Simulation summary

When Pt3CoV (C2/c, no. 15) is calculated with r²SCAN, the V–Pt nearest-neighbor distance is 2.64 Å, the Co–Pt nearest-neighbor distance is 2.65 Å and the shortest Pt–Pt bond length is 2.67 Å.
We ran r²SCAN on RhPTe (P213, no. 198) and found that its enthalpy of formation is -0.58 eV/atom.
We ran r2SCAN+rVV10 on MoWTe2S2 (P-6m2, no. 187) and found that its average volume of tungsten atoms by Bader partitioning is 13.7 Å^3, its average volume of molybdenum atoms by Bader partitioning is 15.2 Å^3, its average volume of tellurium atoms by Bader partitioning is 27.7 Å^3 and its average volume of sulfur atoms by Bader partitioning is 22.4 Å^3.
We ran r²SCAN on dicobalt carbide (Co2C) (Pnnm, no. 58) and found that its real part of the dielectric function at 633 nm is 4.8 and its imaginary permittivity ε″ at 633 nm is 19.
When Mn3Sn2 (R-3m) is calculated with r²SCAN, the Mn 3d PDOS per atom integrated over occupied states is 5.7, the barycentre of the filled part of the Mn 3d band referenced to the Fermi energy is -2.96 eV, the Sn 5s PDOS per atom integrated over occupied states is 1.6, the barycentre of the filled part of the Sn 5s band referenced to the Fermi energy is -7.73 eV, the Sn 5p PDOS per atom integrated over occupied states is 3.1 and the barycentre of the filled part of the Sn 5p band referenced to the Fermi energy is -3.13 eV.
When AlPd14Cr (P4/mmm, no. 123) is calculated with r²SCAN, the enthalpy of formation is -0.20 eV/atom.
We ran r²SCAN on Nb2Sr4O9 (P63/m, no. 176) and found that its electron band mass is 3.30 m₀.
When C10H16N2S2 (C2/c, no. 15) is calculated with r2SCAN+rVV10, the computed VBM–CBM gap is 3.16 eV.